{"compound": "SrCa3Zr2S4Te4", "space_group": "Amm2", "method": "GGA-PBEsol", "formation energy per atom [eV per atom]": -1.5}